palladium nickel silicide (PdNiSi2) in Pmn21, #31, (010)-oriented surface, 10.7 Å film / DFT (LDA) / surface energy σ: 2.05 J/m2
hafnium titanium carbide (Hf2TiC3) in Immm, #71, (010)-oriented surface, 6.8 Å film / DFT-r2SCAN (remark: doubtful: it includes the strain energy of another functional's geometry) / surface energy σ: 1.82 J/m2
CoNiGeSi in P21, #4, (100)-oriented surface, 9.1 Å film / r2SCAN+rVV10 (remark: doubtful: it includes the strain energy of another functional's geometry) / surface energy σ: 1.31 J/m2
platinum nickel silicide (PtNiSi2) in Pmc21, #26, (010)-oriented surface, 17.3 Å film / PET-OMat-S (machine-learned potential) / surface energy σ: 1.84 J/m2
zirconium titanium nitride (ZrTi2N3) in P-3m1, #164, (10-10)-oriented surface, 8.0 Å film / DFT-PBEsol / surface energy σ: 2.93 J/m2
W2Re intermetallic in Fmmm, #69, (001)-oriented surface, 6.6 Å film / DFT-PBE (remark: doubtful: it includes the strain energy of another functional's geometry) / surface energy σ: 3.31 J/m2
ordered In0.6Ga0.4As in Cm, #8, (11-20)-oriented surface, 6.3 Å film / MACE-MPA-0 (machine-learned potential) / surface energy σ: 0.48 J/m2
ordered Pb2Si0.5Ge0.5 in P4/mmm, #123, (101)-oriented surface, 4.1 Å film / SevenNet-0 (machine-learned potential) / surface energy σ: 0.27 J/m2
ordered AlP0.2As0.8 in R3m, #160, (11-20)-oriented surface, 4.0 Å film / MS2 (remark: doubtful: it includes the strain energy of another functional's geometry) / surface energy σ: 0.74 J/m2
CoZn intermetallic in P6/mmm, #191, (10-10)-oriented surface, 11.3 Å film / revPBE (remark: doubtful: it includes the strain energy of another functional's geometry) / surface energy σ: 1.46 J/m2
yttrium scandium indium nitride (YScInN3) in Imm2, #44, (010)-oriented surface, 4.7 Å film / DFT-r2SCAN / surface energy σ: 1.02 J/m2
MgPbSSe in R3m, (11-20) surface, 6.1 Å film / DFT-PBE / surface energy σ: 0.52 J/m2
ordered NaBr0.5Cl0.5 in P4/mmm, #123, (110)-oriented surface, 11.5 Å film / PBE+D3(BJ) (remark: doubtful: it includes the strain energy of another functional's geometry) / surface energy σ: 0.27 J/m2
PtCu intermetallic in R-3m, #166, (10-11)-oriented surface, 9.2 Å film / MEAM (force field) / surface energy σ: 1.68 J/m2
monoclinic titanium(II) oxide, (010)-oriented surface, 4.1 Å film / DFT-r2SCAN (remark: doubtful: it includes the strain energy of another functional's geometry) / surface energy σ: 1.20 J/m2
SrIn2P2 in P63/mmc, (11-20) surface, 4.1 Å film / DFT-PBEsol / surface energy σ: 0.66 J/m2
ordered Hf0.5Zr0.5C in R-3m, #166, (10-10)-oriented surface, 4.7 Å film / DFT-PBEsol / surface energy σ: 4.22 J/m2
rock salt scandium monosulphide in Fm-3m, #225, (110)-oriented surface, 10.9 Å film / DFT-PBE (remark: doubtful: it includes the strain energy of another functional's geometry) / surface energy σ: 0.90 J/m2
AlCu intermetallic in C2/m, #12, (001)-oriented surface, 13.0 Å film / DFT-PBE / surface energy σ: 1.00 J/m2
manganese vanadium oxide (MnVO4) in Pmn21, #31, (100)-oriented surface, 7.2 Å film / MACE-MPA-0 (machine-learned potential) / surface energy σ: 0.69 J/m2
ordered Ga0.5Al0.5P in P3m1, #156, (11-20)-oriented surface, 5.8 Å film / DFT-PBE / surface energy σ: 0.79 J/m2
HfOs in Pm-3m, (110) surface, 9.1 Å film / MACE-MPA-0 (machine-learned potential) / surface energy σ: 2.26 J/m2
cobalt cadmium silicide (Co2CdSi) in P4/mmm, #123, (110)-oriented surface, 5.9 Å film / DFT-PBE / surface energy σ: 1.55 J/m2
molybdenum thallium telluride (Mo3TlTe3) in P63/m, #176, (0001)-oriented surface, 11.4 Å film / DFT-PBEsol / surface energy σ: 0.90 J/m2
Rb4PCl in Pmn21, #31, (100)-oriented surface, 10.7 Å film / DFT-PBEsol / surface energy σ: 0.20 J/m2
TiW4 intermetallic in R-3m, #166, (0001)-oriented surface, 9.2 Å film / revPBE (remark: doubtful: it includes the strain energy of another functional's geometry) / surface energy σ: 3.31 J/m2
AuSn2 intermetallic in Fm-3m, #225, (111)-oriented surface, 7.7 Å film / revPBE (remark: doubtful: it includes the strain energy of another functional's geometry) / surface energy σ: 0.18 J/m2
aluminum indium gallium antimonide (Al2InGa3Sb6) in Cm, #8, (010)-oriented surface, 13.1 Å film / DFT-PBEsol / surface energy σ: 0.59 J/m2
wurtzite magnesium monoxide, (10-10)-oriented surface, 5.7 Å film / DFT (LDA) (remark: doubtful: it includes the strain energy of another functional's geometry) / surface energy σ: 1.44 J/m2; vs observed: MgO (Fm-3m): surface energy = 1.2 J/m² (single crystal, solid-vapour)
β-trisilicon tetranitride in P63/m, #176, (0001)-oriented surface, 7.3 Å film / DFT (LDA) (remark: doubtful: it includes the strain energy of another functional's geometry) / surface energy σ: 3.07 J/m2; vs observed: Si3N4 (phase not stated): mean surface energy = 1.8 J/m² (clean powder surface)
chalcopyrite ZnGeP2 in I-42d, (110) surface, 7.8 Å film / PET-OMat-S+D3(BJ) (machine-learned potential) / surface energy σ: 1.03 J/m2
TiGeSi in C2/c, (001) surface, 4.3 Å film / DFT-PBEsol / surface energy σ: 1.79 J/m2